Simulation summary

According to r2SCAN+rVV10, a random alloy of Hg0.25Mn0.75Se (F-43m) has a net spin moment m_s of 0.00 μB/atom.
According to r2SCAN + spin-orbit coupling, monoclinic Bi2 Fe1 Ga1 O6 (Cm, No. 8) has a μ_orb of Fe (spins ∥ b) of 0.018 μ_B and a Fe orbital moment for magnetization along [−0.03 0 1] of 0.019 μ_B.
At the r2SCAN level, trigonal barium dodecahydro-closo-dodecaborate (BaB12H12) (P31c, No. 159) (at 300 K) shows a percentage share of four-phonon interactions in the scattering of heat-conducting phonons of 7 and a coherences' conductivity κ_C as a percentage of total lattice thermal conductivity of 5.
According to HSE06, a S interstitial in roquesite (copper indium sulfide) has a donor level (+1/0) above E_v of 0.03 eV and a donor level (+1/0) below E_c of 1.17 eV.
According to r2SCAN with HSE06 band edges, a Nb substitutional on Zr in monoclinic N2 O3 Zr3 (Cm, No. 8) (site 2a at 0.67 0 0.19) has a donor level (+1/0) above E_v of 3.09 eV, a donor level (+1/0) below E_c of 0.79 eV, a transition level (−1/−3) above E_v of 3.77 eV and a transition level (−1/−3) below E_c of 0.11 eV.
At the HSE06 level, trigonal Br6 Pb1 Pr1 Tl1 (P-31c, No. 163) (remark: 4f levels left out) shows a theoretical electronic band gap E_g with SOC included of 3.57 eV and a theoretical direct band gap with SOC of 3.57 eV.
According to r2SCAN + spin-orbit coupling, CrRuIr2 (Pmm2) has an orbital moment μ_L of Ru for spins parallel to the c axis of 0.040 μ_B and an orbital moment per Ru atom (M ∥ a) of 0.055 μ_B.
According to r2SCAN with HSE06 band edges, a Li substitutional on Mg in rhombohedral Mg1 O6 Pt1 Sr3 (R-3c, No. 167) (in the growth that favours it most) (remark: further charges may be stable) has a formation energy at the VBM for charge state 0 of 0.20 eV.
According to r2SCAN, 193Ir Mössbauer spectroscopy of rhombohedral Ba3 Ir1 La1 O6 (R-3c, No. 167) has an Ir quadrupole splitting of 0.84 mm/s, an iridium electric field gradient (V_zz) of 5.46 ×10²¹ V/m² and an asymmetry parameter η of the Ir EFG tensor of 0.00.
At the r2SCAN with HSE06 band edges level, a Cr substitutional on Zn in orthorhombic Cd2 O3 Zn1 (Imm2, No. 44) (remark: further charges may be stable; Its formation energy is below zero at every Fermi level, so either the crystal takes up this defect in bulk, or a competing phase that would limit it isn't listed) shows a triple donor level (+3/+2) above E_v of 0.36 eV.
According to HSE06 + spin-orbit coupling, rhombohedral Cu2 Mg1 S8 Sn3 (R-3m, No. 166) has an undoped Seebeck coefficient α at 900 K (scattering rate ∝ DOS) of -746 uV/K.
According to r2SCAN + spin-orbit coupling, orthorhombic Au1 Ba1 La1 S3 (Cmcm, No. 63) has an undoped Seebeck coefficient α at 900 K (scattering rate ∝ DOS) of -630 uV/K.